[transition-state theory on r²SCAN+rVV10 with PBEsol's prefactor] isolated Ru adatom at the B-type step (triangular microfacet) on Rh(111) (remark: this method missed its lab check on barriers; the adatom is metastable, as it's lower once it enters or rearranges the surface; the program warned about an electronic state; functionals disagree on its spin; the slab's magnetism may be an artefact; the prefactor is assumed, and may be tenfold off; only a scale, as the barrier is under 3 kT): push-out rate per path for descending the step at 25 °C = 2.5e+11 s⁻¹, push-out rate per path for descending the step at 100 °C = 4e+11 s⁻¹, push-out rate per path for descending the step at 250 °C = 6.8e+11 s⁻¹, push-out rate per path for descending the step at 400 °C = 9.2e+11 s⁻¹
[transition-state theory on RPBE with r²SCAN+rVV10's prefactor] single Cu adatom at a close-packed step on Cu(100) with Si in every other edge site (remark: the same calculation in r2SCAN+rVV10 missed its lab check on barriers; the added element's arrangement is assumed; the prefactor is assumed, and may be tenfold off): push-out rate per path for descending the step at 25 °C = 21000 s⁻¹, push-out rate per path for descending the step at 100 °C = 950000 s⁻¹, push-out rate per path for descending the step at 250 °C = 7.3e+07 s⁻¹, push-out rate per path for descending the step at 400 °C = 8.2e+08 s⁻¹
[transition-state theory on RPBE with r²SCAN+rVV10's prefactor] isolated Ir adatom at an Ta-alloyed A-type step edge on Ir(111) (Ta in alternate edge sites) (remark: the same calculation in r2SCAN+rVV10 missed its lab check on barriers; the added element's arrangement is assumed; the prefactor is assumed, and may be tenfold off): push-out rate per path for descending the step at 25 °C = 49 s⁻¹, push-out rate per path for descending the step at 100 °C = 6900 s⁻¹, push-out rate per path for descending the step at 250 °C = 1.9e+06 s⁻¹, push-out rate per path for descending the step at 400 °C = 4.4e+07 s⁻¹
[transition-state theory on r²SCAN+rVV10 with PBEsol's prefactor] a single Ru adatom at a B step (with a triangular microfacet), with Ti in every third site of its edge, of Ru(0001) (remark: this method missed its lab check on barriers; the adatom is metastable, as it's lower once it enters or rearranges the surface; functionals disagree on its spin; the slab's magnetism may be an artefact; the added element's arrangement is assumed; the prefactor is assumed, and may be tenfold off): push-out rate per path for descending the step at 25 °C = 2.9e+08 s⁻¹, push-out rate per path for descending the step at 100 °C = 2e+09 s⁻¹, push-out rate per path for descending the step at 250 °C = 1.7e+10 s⁻¹, push-out rate per path for descending the step at 400 °C = 5.6e+10 s⁻¹